With optB88-vdW//rev-vdW-DF2, we obtain for the reaction SiCl4* → SiCl3* + Cl* on Si-terminated C54-TiSi2(111) precovered with 1.7 C6H6 per nm² (1.82 nm² cell) (remark: the same calculation in rev-vdW-DF2 missed its lab check on clean surfaces' barriers) an activation barrier relative to the adsorbed reactant of 0.57 eV and an apparent activation barrier, referenced to the gas-phase reactant of -0.12 eV.

Calculations on an In atom (bonded to 5 O at 2.08 to 2.30 Å) in amorphous In-Ga-Zn-O (In:Ga:Zn = 3:1:1) (defect-free, quenched sample 8) with r2SCAN with semicore states (remark: such values missed their lab check, which had only other elements; a learned potential made the glass) yield a nuclear quadrupole interaction constant C_Q(¹¹⁵In) of -276 MHz.

Calculations on Sb substituting for Ga in indium gallium zinc oxide (ZnInGaO4) (space group R3m, #160) (ordered model, neutral, 1e20 defects/cm³) with HSE06 (partly with r2SCAN force constants) + T-matrix and Boltzmann transport (remark: the same calculation in r2SCAN missed its lab check; the real, disordered material conducts heat much less well) yield an avg. phonon-defect scattering rate (ΔM only, f = 1.5 THz) of 0.33 ns⁻¹.

With rev-vdW-DF2, we obtain for the band of the C-H stretch of CH3 bonded to Al and Hf (the lower in wavenumber of 2 such; one mode per cell) at the reacting site after the step O-H* + AlMe3 → O-AlMe2* + CH4 on hydroxylated monoclinic HfO2(-111), with 2.3 terminal OH and 2.3 bridging OH per nm² (1.3 nm² cell) (remark: the product may have lower forms) an avg. bond length (stretching bonds) of 1.113 Å.

Calculations on Al on Si's site next to Al on Si's site in α-quartz SiO2 (space group P3221) (in its lowest form at each charge) with HSEsol (remark: the supercell may bias an open shell's anisotropy; not checked against measurements) yield a strain derivative of the defect formation energy, dE_f/dε, for biaxial tension in the (001) plane, q = -1, EF at the VBM of -86 meV/%, a dE_f/dε for uniaxial stress ∥ [100] (ε > 0 in tension, q = -1, EF = E_VBM, min. over orientations) of -51 meV/% and a strain coefficient of the formation energy (tension positive) for uniaxial loading along [100] with free lateral relaxation, most positive over orientations, charge -1, Fermi level at EV of -30 meV/%.

Calculations on the VCl2(NiPr2) + Cl⁻ channel of DEA to gaseous VCl3(NiPr2) with r2SCAN-D4//ωB97X-D3(BJ) (remark: not checked against measurements) yield a 0 K thermochemical limit for the reaction of 0.12 eV.

Calculations on 2H-MoS2 (P63/mmc) substitutionally doped with antimony to 7.7×10²⁰ cm⁻³ (2.08% of the sulfur sites) (bulk layered crystal, periodic array of neutral dopants, at the undoped r2SCAN+rVV10 lattice, no spin-orbit coupling) with TASK on r2SCAN+rVV10 geometries (remark: the same calculation in HSE06 missed its lab check; the band edge that is followed isn't the host's outermost in this method) yield a calculated Δ(EC − EV) on doping for the host-like band edges of -0.092 eV.

With DFT-HSE06, we obtain for Pt substituting for Ga in zinc-blende gallium(III) phosphide (space group F-43m, #216) (charge +1, spin 1, about Cs symmetry, nucleus: Ga with 4 P at 2.35 to 2.38 Å, 3.86 Å from the atom with the most spin, mean of 2 alike) (remark: the ground state is unsure) a net unpaired spin inside the atomic Voronoi polyhedron of 0.025 electrons, a site-projected net spin of s character (PAW sphere) of 0.004 electrons, an integrated p spin density inside the atomic PAW sphere of 0.013 electrons and a d-orbital spin population in the atom's PAW sphere of 0.008 electrons.

With DFT-r2SCAN, we obtain for N at the symmetric Σ17 [001] tilt grain boundary with (530) boundary plane in bcc W (one solute atom per 0.88 nm²) (remark: not checked against measurements) an E(solute at its most stable site on either fracture surface) − E(solute on an interstitial site in bulk W) of -3.87 eV.

With r2SCAN ΔSCF on r2SCAN+rVV10 geometries, we obtain for an N atom (bonded to 2 H and C, and to Mo of the surface) of intact adsorbed MeNH2 on bare Mo(110) (coverage 0.89 per nm²) (remark: not checked against measurements) a core-level N 1s binding-energy shift (relative to N bonded to 2 H and C in gaseous MeNH2, after adding the adsorbate-free surface's work function) of -0.44 eV, an initial-state part of the N 1s shift (relative to N bonded to 2 H and C in gaseous MeNH2, after adding the adsorbate-free surface's work function) of 2.80 eV and a final-state (screening) part of the N 1s shift (relative to N bonded to 2 H and C in gaseous MeNH2, after adding the adsorbate-free surface's work function) of -3.24 eV.

Calculations on a 5-atom Au cluster on monolayer MoSe2 (unreacted with the surface) with rev-vdW-DF2 (remark: the same calculation in r2SCAN+rVV10 missed its lab check; the flat form isn't level) yield a flat-lying to heaped or upright conversion energy of -0.09 eV.

With r2SCAN-D4//ωB97X-D3(BJ), we obtain for the gas-phase dissociative electron attachment e⁻ + TeH(NEt2) → TeH + NEt2⁻ (remark: not checked against measurements) a 0 K thermochemical limit for the reaction of 0.80 eV.

With rev-vdW-DF2, we obtain for the reaction Zr(CH3)2Cp2(g) + 2 SiH4(g) → ZrSi2(s) + CpH(g) + 7/2 C2H4(g) + 2 H2(g) (remark: this method missed its lab check, putting depositions too far uphill) a ΔEel for the reaction of 0.91 eV, a thermodynamic driving force as ΔG of reaction at 200 °C, each gas at 1 bar of -1.31 eV, a thermodynamic driving force as ΔG of reaction at 300 °C, each gas at 1 bar of -1.79 eV and a thermodynamic driving force as ΔG of reaction at 400 °C, each gas at 1 bar of -2.27 eV.

With DFT-r2SCAN, we obtain for an O monovacancy near the interface of HfO2-capped, Ga-terminated GaAs(001) (1.1 Å into the amorphous HfO2 from interface 2, the lower cation-terminated (001) face of GaAs against HfO2, at a site bonded to 1 Ga + 2 Hf) (remark: one site in one model; shallow levels aren't counted; includes a wider rearrangement of the stack; the defect moves or rebonds away from this site; a lower structure may be missing) a charge state with the lowest formation energy at every Fermi level in the GaAs gap of 2 e.

With PW6B95-D3(BJ)//ωB97X-D3(BJ), we obtain for the gas-phase ligand exchange SiH(N(CH3)2)3 + Al(CH3)3 → SiH(CH3)(N(CH3)2)2 + Al(N(CH3)2)(CH3)2 (remark: not checked against measurements) a ΔH of reaction at 298 K of -29.6 kJ/mol.

With G0W0@ωB97X-D3(BJ)//ωB97X-D3(BJ), we obtain for gaseous Ga(NH2)(NHtBu)2 (name: amidobis(tert-butylamido)gallium) (remark: not checked against measurements) a binding energy of the occupied level numbered 8 from the HOMO, degenerate sets counted once of 13.0 eV, a binding energy of the occupied level numbered 9 from the HOMO, degenerate sets counted once of 13.2 eV, a binding energy of the occupied level numbered 10 from the HOMO, degenerate sets counted once of 13.7 eV, a binding energy of the occupied level numbered 11 from the HOMO, degenerate sets counted once of 13.8 eV, a binding energy of the occupied level numbered 12 from the HOMO, degenerate sets counted once of 14.1 eV and a binding energy of the occupied level numbered 13 from the HOMO, degenerate sets counted once of 14.6 eV.